Computed values

We ran HSE on an H atom in an interstitial position near the boundary between monoclinic HfO₂(001) and amorphous SiO₂ (on the a-SiO₂ side, 4.4 Å from interface 2, bonds: 1 O at charge +1, 1 Si at charge -1) (remark: one site in one model; a metastable level; this method missed its lab check) and found that its defect level (0/-1) measured from the valence band edge of monoclinic HfO₂ is 2.63 eV, its depth of the 0/-1 charge transition level (CTL) below the CB edge of monoclinic HfO₂ is 3.05 eV, its 0/-1 trap level above the valence band edge of amorphous SiO₂ is 3.23 eV and its trap level (0/-1) below E_C of a-SiO₂ is 4.24 eV.